Calculated properties

We ran r2SCAN+rVV10 with HSE06 band edges on the P4_2/mnm MgH2 (110)/P-4m2 InGaAs2 (100) [zincblende (110)] heterojunction and found that its valence band lineup (film measured from the substrate) is -2.28 eV and its conduction band lineup (film measured from the substrate) is 2.04 eV.
We ran r2SCAN+rVV10 with HSE06 band edges on the P6_3mc AlN (0001)A/P6_3/mmc MoS2 (0001) heterojunction and found that its valence band lineup (film measured from the substrate) is -0.550 eV and its conduction band lineup (film measured from the substrate) is 3.65 eV.
We ran r2SCAN+rVV10 with HSE06 band edges on the Pnma MoO3 (100)/P-3m1 SnS2 (0001) heterojunction and found that its valence band lineup (film measured from the substrate) is -2.12 eV and its conduction band lineup (film measured from the substrate) is -1.20 eV.
We ran r2SCAN+rVV10 with HSE06 band edges on the R-3m Sb2Te3 (0001)/Fd-3m C (100) heterojunction, fit 2 and found that its valence band lineup (film measured from the substrate) is 1.56 eV and its conduction band lineup (film measured from the substrate) is -3.53 eV.